r2SCAN+rVV10 with HSE06 band edges gives Pb(001) on HfO2(110) (polar orthorhombic hafnia structure) a Schottky barrier Φ$_{n}$ of 2.53 eV.
DFT (r2SCAN) gives Ti$_{3}$SnO$_{8}$ [Cmmm, orthorhombic] a calculated band gap of 2.18 eV.
DFT (r2SCAN) predicts that thallium in copper has a dγ_SF/dc of -4.93 mJ/m² per at.%, a stacking-fault formation energy per unit area in the pure metal of 51.1 mJ/m² and a solute relaxation volume of 12.2 Å3.
r2SCAN+rVV10 gives cubic ZrO$_{2}$ (110) deposited on M'-GdTaO$_{4}$ (001) a work of separation W$_{sep}$ of 1.98 J m-2, a minimum distance across the interface d$_{min}$ of 1.92 Å and an interfacial dipole of -1.07 eV.
r2SCAN+rVV10 predicts that η′-Cu$_{6}$Sn$_{5}$ (100) deposited on cubic SrCl$_{2}$ (110) has a minimum distance across the interface d$_{min}$ of 2.38 Å and an interfacial dipole of 1.07 eV.
HSE06+SOC gives the junction between GaAs and In$_{0.3125}$Al$_{0.5625}$Ga$_{0.125}$P, (110) orientation, at the in-plane lattice constant of GaAs a conduction-band edge of the second layer above that of the first layer of 0.116 eV, a valence-band edge of the first layer above that of the second layer of 0.750 eV, a calculated band gap of the first layer of 1.30 eV and a calculated band gap of the second layer of 2.17 eV.
DFT (r2SCAN) predicts that ScTaN$_{2}$ [P6$_{3}$/mmc, hexagonal] has an energy released on reaction with solid Cu of 0.00 eV per Cu atom and a first-stage gravimetric Cu uptake capacity of 0.0 %.
r2SCAN+rVV10 with HSE06 band edges gives TiO$_{2}$ (112) [I4$_{1}$/amd]/trigonal SrMg$_{2}$As$_{2}$ (0001) a valence-band edge of the film above that of the substrate of -3.43 eV and a conduction-band edge of the film above that of the substrate of -1.69 eV.
r2SCAN+rVV10 with HSE06 band edges predicts that an YOBr/HfNI van der Waals heterostructure has a conduction-band edge of the top layer above that of the bottom layer of 1.71 eV.
r2SCAN+rVV10 with HSE06 band edges predicts that orthorhombic BiInO$_{3}$ (100)/cubic MgAl$_{2}$O$_{4}$ (110) has a valence-band edge of the film above that of the substrate of 0.887 eV and a conduction-band edge of the film above that of the substrate of -2.54 eV.
r2SCAN with HSE06 band edges gives Ag on Cd2SeTe(110) (remark: this method failed a lab check: a barrier's change between two contacts on one III–V crystal; this method failed a lab check: a barrier's change between two nitrides or other such compounds on Si or Ge) a Schottky barrier Φ$_{n}$ of 0.0871 eV and a Schottky barrier Φ$_{p}$ of 1.01 eV.
r2SCAN+rVV10 with HSE06 band edges gives 1T-PdTe$_{2}$ (0001) on a trigonal CaMg$_{2}$N$_{2}$ (0001) substrate (remark: this method failed a lab check: a barrier's change between two metals on one substrate) a Schottky barrier Φ$_{n}$ of 2.80 eV and a Schottky barrier Φ$_{p}$ of 0.507 eV.